DFT results

VCr3Ni12 [P4/mmm] / r²SCAN / net magnetic moment 0.48 μB per atom
CsCoRuCl6 [C2] / r2SCAN+U+rVV10 / net magnetic moment 0.00 μB per atom
AgNiTe2 [R-3m] / r²SCAN / net magnetic moment 0.14 μB per atom
HfTaMn [Imma] / r²SCAN / net magnetic moment 0.22 μB per atom
RuOF2 [Pca21] / r2SCAN+rVV10 / net magnetic moment 0.00 μB per atom
Mo5MnRh6 [Cmmm] / r²SCAN / net magnetic moment 0.00 μB per atom
MnFeN2 [R3m] / r²SCAN / net magnetic moment 0.00 μB per atom
Sc2Zn3Al [Fmmm] / r²SCAN / net magnetic moment 0.10 μB per atom
Tl2MnCl6 [Fm-3m] / r2SCAN+U+rVV10 / net magnetic moment 0.00 μB per atom
MgNi2O3(O2) [Cmcm] / r2SCAN+U / net magnetic moment 0.00 μB per atom
Sc2PuS4 [Cmcm] / r²SCAN / net magnetic moment 0.00 μB per atom
Li4CoFeO6 [P1] / r2SCAN+U / net magnetic moment 0.00 μB per atom
Tl2U3Se6 [C2/m] / r2SCAN+rVV10 / net magnetic moment 0.00 μB per atom
potassium pentafluoromanganate(III) (K2MnF5) [C2/c] / r2SCAN+U / net magnetic moment 0.00 μB per atom
CrNi9In2 [P4/mmm] / r²SCAN / net magnetic moment 0.03 μB per atom
RbPuTe2 [R-3m] / r2SCAN+rVV10 / net magnetic moment 1.25 μB per atom
La2CuIrO6 [C2/m] / r2SCAN+U / net magnetic moment 0.00 μB per atom
K4PuF10 [C2/m] / r2SCAN+U / net magnetic moment 0.00 μB per atom
Ce3Pt3Bi4 [I-43d] / r2SCAN+rVV10 / net magnetic moment 0.00 μB per atom
Tl4Y3NpSe8 [R-3m] / r2SCAN+rVV10 / net magnetic moment 0.25 μB per atom
Li4MnTiO6 [C2] / r2SCAN+U / net magnetic moment 0.25 μB per atom
K2Cd(O2)(SeO4)2 [P-1] / r²SCAN / net magnetic moment 0.13 μB per atom
CePd2Al8 [C2/m] / r²SCAN / net magnetic moment 0.00 μB per atom
MnPtTeO6 [P-31c] / r2SCAN+U / net magnetic moment 0.00 μB per atom